Computed values

formula  symmetry  system  method  remark  result
t-ZrO2  -  C substitutional on O (CO), defect formation energy minimized over growth conditions  r2SCAN with HSE06 band edges  -  formation energy at the VBM for charge state +1 0.53 eV
Zn4V2O9  P21  interstitial O, in the growth that favours it most  r2SCAN with HSE06 band edges  -  formation energy at the VBM for charge state +2 0.98 eV
BaAgSeF  P4/nmm  Br substitutional on Se (BrSe), defect formation energy minimized over growth conditions  r2SCAN with HSE06 band edges  further charges may be stable  formation energy at the VBM for charge state +1 -0.02 eV
zirconium tin fluoride (ZrSnF6)  P2/c  Sn on the Zr site (SnZr), defect formation energy minimized over growth conditions  r2SCAN+rVV10 with HSE06 band edges  further charges may be stable  formation energy at the VBM for charge state 0 0.53 eV
BaCa(CO3)2  P21/m  La substitutional on Ba (LaBa), defect formation energy minimized over growth conditions  r2SCAN with HSE06 band edges  -  formation energy at the VBM for charge state +1 -2.51 eV; formation energy at the VBM for charge state 0 2.60 eV; formation energy at the VBM for charge state -1 6.99 eV; formation energy at the VBM for charge state -2 12.98 eV; formation energy at the VBM for charge state -3 19.37 eV
Ba2InO3F  P4/nmm  Mg on In's site, in the growth that favours it most  r2SCAN with HSE06 band edges  further charges may be stable  formation energy at the VBM for charge state 0 0.82 eV
β-TaON  -  W substitutional on Ta (WTa), defect formation energy minimized over growth conditions  r2SCAN with HSE06 band edges  -  formation energy at the VBM for charge state +1 -1.25 eV; formation energy at the VBM for charge state 0 1.27 eV
CuPt-ordered GaAlAs2  R3m  Mn substitutional on Ga (MnGa), defect formation energy minimized over growth conditions  r2SCAN with HSE06 band edges  further charges may be stable  formation energy at the VBM for charge state 0 1.19 eV
strontium tungsten nitride (Sr3WN4)  Pmn21  W monovacancy (VW), defect formation energy minimized over growth conditions  r2SCAN with HSE06 band edges  -  formation energy at the VBM for charge state +2 1.71 eV
Rb2MoO2F4  Ama2  F interstitial (F_i), defect formation energy minimized over growth conditions  r2SCAN with HSE06 band edges  -  formation energy at the VBM for charge state +1 0.84 eV
vanadium oxide (V2O5)  Cc  Nb substitutional on vanadium (Nb_V), 4a site (0.2, 0.27, 0.71), most favorable growth conditions for the defect  r2SCAN with HSE06 band edges  -  formation energy at the VBM for charge state 0 0.46 eV
Dion–Jacobson layered perovskite CsBa2Ta3O10  -  La substitutional on Ba (LaBa), defect formation energy minimized over growth conditions  r2SCAN with HSE06 band edges  further charges may be stable; Its formation energy is below zero at every Fermi level, so either the crystal takes up this defect in bulk, or a competing phase that would limit it isn't listed  formation energy at the VBM for charge state +1 -3.81 eV; formation energy at the VBM for charge state 0 -0.44 eV
pseudowollastonite-type YSiO2N  C2/c  S substitutional on N (SN), Wyckoff position 8f (0.1, 0.34, 0.12), at the chemical potential limit most favorable to the defect  r2SCAN with HSE06 band edges  further charges may be stable; By its imaginary polar vibration the perfect crystal would distort at 0 K, and these numbers are for the undistorted form  formation energy at the VBM for charge state +1 -0.24 eV
lithium niobium oxide (Li3NbO4)  P2/c  O interstitial (O_i), defect formation energy minimized over growth conditions  r2SCAN with HSE06 band edges  -  formation energy at the VBM for charge state +3 -0.39 eV
B-Ta2O5  C2/c  Gd substitutional on Ta (GdTa), defect formation energy minimized over growth conditions  r2SCAN with HSE06 band edges  further charges may be stable  formation energy at the VBM for charge state 0 5.20 eV; formation energy at the VBM for charge state -1 6.14 eV; formation energy at the VBM for charge state -2 7.32 eV
Hf3SiO8  I-42m  N substitutional on O (NO), 8i, frac. coords. 0.2 0.2 0.42, growth conditions minimizing the defect's E_form  r2SCAN with HSE06 band edges  -  formation energy at the VBM for charge state 0 2.43 eV
Hf2ON2  I4/mmm  N on the O site (NO), defect formation energy minimized over growth conditions  r2SCAN with HSE06 band edges  -  formation energy at the VBM for charge state 0 2.27 eV; formation energy at the VBM for charge state -1 3.08 eV
Hf2N2S  P-3m1  Nb on Hf's site, in the growth that favours it most  r2SCAN with HSE06 band edges  -  formation energy at the VBM for charge state +1 -0.75 eV; formation energy at the VBM for charge state 0 1.00 eV
SnNb2O6  C2/c  Cl on O's site, site 8f at 0.07 0.08 0.59, in the growth that favours it most  r2SCAN with HSE06 band edges  further charges may be stable  formation energy at the VBM for charge state +1 -0.15 eV; formation energy at the VBM for charge state 0 1.99 eV
Y2SiO5  P21/c  O interstitial (O_i), defect formation energy minimized over growth conditions  r2SCAN with HSE06 band edges  further charges may be stable  formation energy at the VBM for charge state +2 0.76 eV
C15H15NO8  P-1  Cl substitutional on O (ClO), Wyckoff 2i, x = 0.24, y = 0.18, z = 0.46, at equilibrium with the decomposition phases  r2SCAN+rVV10 with HSE06 band edges  -  formation energy at the VBM for charge state +1 0.16 eV
magnesium aluminum titanium oxide (MgAl2TiO6)  R3  Al on the Ti site (AlTi), defect formation energy minimized over growth conditions  r2SCAN with HSE06 band edges  -  formation energy at the VBM for charge state 0 1.59 eV
barium magnesium gallium phosphide (Ba2MgGa2P4)  C2/m  Gd substitutional on Ba (GdBa), defect formation energy minimized over growth conditions  r2SCAN with HSE06 band edges  -  formation energy at the VBM for charge state +1 0.77 eV; formation energy at the VBM for charge state 0 1.67 eV
aluminum titanium oxide (Al4TiO8)  C2/m  O interstitial (O_i), defect formation energy minimized over growth conditions  r2SCAN with HSE06 band edges  -  formation energy at the VBM for charge state +2 0.94 eV
titanium niobium oxide (TiNb3O6)  R-3  F substitutional on O (FO), Wyckoff position 18f (0.08, 0.24, 0.17), at the chemical potential limit most favorable to the defect  r2SCAN with HSE06 band edges  further charges may be stable  formation energy at the VBM for charge state +1 -0.37 eV; formation energy at the VBM for charge state 0 0.94 eV
La3CuGeSe7  P63  Gd on La's site, in the growth that favours it most  r2SCAN+rVV10 with HSE06 band edges  -  formation energy at the VBM for charge state +1 0.07 eV; formation energy at the VBM for charge state 0 0.08 eV
CsTa3O6(SeO3)2  P-3m1  Mo substitutional on Ta (MoTa), 2d position, fractional coordinates 1/3, 2/3, 0.3, growth conditions that best promote this defect  r2SCAN with HSE06 band edges  further charges may be stable  formation energy at the VBM for charge state 0 0.66 eV
barium bismuth oxide (Ba2BiO4)  P1  H at an interstitial site (H_i), defect formation energy minimized over growth conditions  r2SCAN with HSE06 band edges  further charges may be stable  formation energy at the VBM for charge state +1 0.44 eV; formation energy at the VBM for charge state -1 1.45 eV
Ge(SeO3)2  Pa-3  Mn substitutional on Ge (MnGe), defect formation energy minimized over growth conditions  r2SCAN with HSE06 band edges  further charges may be stable  formation energy at the VBM for charge state +3 0.47 eV; formation energy at the VBM for charge state +1 0.22 eV; formation energy at the VBM for charge state 0 0.12 eV
Sn(IO3)4  P-1  Sb substitutional on Sn (SbSn), in equilibrium with the host's decomposition products  r2SCAN+rVV10 with HSE06 band edges  -  formation energy at the VBM for charge state 0 1.61 eV
barite-type SrSO4  -  Ba substitutional on Sr (BaSr), defect formation energy minimized over growth conditions  r2SCAN with HSE06 band edges  -  formation energy at the VBM for charge state 0 0.13 eV; formation energy at the VBM for charge state -2 12.76 eV
MgZn7O8  Cm  Al on Zn's site, site 2a at 0.58 0 0.67, in the growth that favours it most  r2SCAN with HSE06 band edges  further charges may be stable  formation energy at the VBM for charge state 0 0.40 eV